Computed values

According to B3LYP-D4/C-PCM with no outer waters, [Co(C2H3O2)(OH)(H2O)4] in aqueous solution (octahedral, quartet, ligand bound by 1 carboxyl O; ligand, in any protonation state: acetate) has a r(Co–O_carboxyl) of 2.094 Å, a Co–OH bond length of 1.951 Å, a shortest Co–OH2 bond length of 2.185 Å and a longest Co–OH2 bond length of 2.230 Å.
According to B3LYP-D4/C-PCM with no outer waters, [Co(C3H3O4)(H2O)5]+ in water (octahedral, quartet, ligand bound by 1 carboxyl O, protonated at carboxyl O; ligand, in any protonation state: malonate) has a r(Co–O_carboxyl) of 2.087 Å, a shortest Co–OH2 bond length of 2.112 Å and a longest Co–OH2 bond length of 2.134 Å.